Simulation summary

1. orthorhombic nickel iron gallium oxide NiFeGaO4 (Imma, no. 74): PBE net magnetic moment 0.4 μB per atom
2. rhombohedral PbGeF6 (R-3, no. 148): r²SCAN net magnetic moment 0.0 μB per atom
3. rhombohedral MgTi(BO3)2 (R-3, no. 148): r2SCANh net magnetic moment 0.0 μB per atom
4. tetragonal sodium fluoride NaF (I4_1md, no. 109): r2SCAN+rVV10 net magnetic moment 0.0 μB per atom